Computed values

r2SCAN+rVV10 run on a shorted capacitor of polar (Pca21) Hf0.5Zr0.5O2 (001) between O-ended RuO2(100) electrodes, 8 cation planes thick, ordered alloy, rutile RuO2 strained to fit the film, abrupt single-domain model, polarization counted from cubic fluorite, with 1/2 H added for each outermost cation at its top interface, polarized toward the top interface (remark: not checked against measurements; an electrode reconstructed) finished: out-of-plane zero-field polarization of the structure in the film's middle (counted from cubic fluorite) = 38.9 μC/cm², out-of-plane strain in the film's middle (relative to the bulk at the same in-plane lattice) = 0.3 %
r2SCAN+rVV10 run on ferroelectric orthorhombic (Pca2_1) Hf0.5Zr0.5O2(111) sandwiched between short-circuited Rh(111) electrodes, 6 cation planes thick, ordered alloy, fcc Rh strained to fit the film, abrupt single-domain model, polarization counted from cubic fluorite, with 1/2 N added for each outermost cation at its top interface, polarized toward the top interface (remark: not checked against measurements) finished: out-of-plane zero-field polarization of the structure in the film's middle (counted from cubic fluorite) = 36.2 μC/cm², electric displacement field in the film's middle = 37.0 μC/cm², out-of-plane strain in the film's middle (relative to the bulk at the same in-plane lattice) = -0.1 %, mean out-of-plane polar cation-anion offset in the bulk = 0.17 Å
r2SCAN+rVV10 run on shorted capacitor of polar (Pca21) Hf0.5Zr0.5O2 (001) on Ti-ended TiN(111) and under Ta(110), 8 cation planes thick, ordered alloy, rock-salt TiN and bcc Ta strained to fit the film, abrupt single-domain model, polarization counted from cubic fluorite, polarized away from the top interface (remark: not checked against measurements; the film became distorted at an interface) finished: out-of-plane zero-field polarization of the structure in the film's middle (counted from cubic fluorite) = 48.7 μC/cm², electric displacement field in the film's middle = 46.9 μC/cm², out-of-plane strain in the film's middle (relative to the bulk at the same in-plane lattice) = 0.2 %, mean out-of-plane polar cation-anion offset in the bulk = 0.29 Å
r2SCAN+rVV10 run on a shorted capacitor of wurtzite ZnO (0001) between Ti-ended TiN(111) electrodes, 8 cation planes thick, rock-salt TiN strained to fit the film, single domain (remark: not checked against measurements; an interface reacted; carriers spilled into the film in r2SCAN+rVV10, so barriers and fields reflect a pinned band edge, not the interface) finished: out-of-plane zero-field polarization of the structure in the film's middle (counted from the layered hexagonal structure) = 86.5 μC/cm²
r2SCAN+rVV10 run on zero-bias junction of w-Zn0.67Mg0.33O(0001) with Al-terminated CoAl(001) on both sides, 8 cation planes thick, ordered alloy with zigzag chains of the rarer cation, CsCl-type CoAl strained to fit the film, single domain (remark: not checked against measurements; an interface reacted; carriers spilled into the film in r2SCAN+rVV10, so barriers and fields reflect a pinned band edge, not the interface) finished: out-of-plane zero-field polarization of the structure in the film's middle (counted from the layered hexagonal structure) = 82.3 μC/cm²
r2SCAN+rVV10 run on shorted PbTiO3-based FeCAP (P4mm phase, (001) orientation) with Al(001) electrodes, 16 cation planes thick, ending in TiO2 below and PbO above, fcc Al strained to fit the film, abrupt single-domain model, polarized away from the top interface (remark: not checked against measurements; an electrode reconstructed; carriers spilled into the film in r2SCAN+rVV10, so barriers and fields reflect a pinned band edge, not the interface) finished: out-of-plane zero-field polarization of the structure in the film's middle = 70.0 μC/cm²
r2SCAN+rVV10 run on polar Pca2_1 ZrO2(001) slab between the (110) faces of two molybdenum electrodes shorted together, 8 cation planes thick, bcc Mo strained to fit the film, abrupt single-domain model, polarization counted from cubic fluorite, with 1/2 O removed and 1/2 F added for each outermost cation at its top interface, polarized toward the top interface (remark: not checked against measurements) finished: out-of-plane zero-field polarization of the structure in the film's middle (counted from cubic fluorite) = 56.2 μC/cm², electric displacement field in the film's middle = 56.6 μC/cm², out-of-plane strain in the film's middle (relative to the bulk at the same in-plane lattice) = -0.2 %, mean out-of-plane polar cation-anion offset in the bulk = 0.29 Å
r2SCAN+rVV10 run on shorted PbZr0.5Ti0.5O3-based FeCAP (P4mm phase, (001) orientation) with Cr(001) electrodes, 17 cation planes thick, ending in PbO, ordered alloy, bcc Cr strained to fit the film, abrupt single-domain model (remark: not checked against measurements; a band edge is near the Fermi level in r2SCAN+rVV10, so carriers may spill into the film) finished: out-of-plane zero-field polarization of the structure in the film's middle = 86.6 μC/cm²
r2SCAN+rVV10 run on ferroelectric orthorhombic (Pca2_1) ZrO2(111) sandwiched between short-circuited Au(111) electrodes, 6 cation planes thick, fcc Au strained to fit the film, abrupt single-domain model, polarization counted from cubic fluorite (remark: not checked against measurements; the electrode is strained by up to 6.8%; an electrode reconstructed) finished: out-of-plane zero-field polarization of the structure in the film's middle (counted from cubic fluorite) = 28.2 μC/cm², electric displacement field in the film's middle = 27.2 μC/cm², out-of-plane strain in the film's middle (relative to the bulk at the same in-plane lattice) = -0.1 %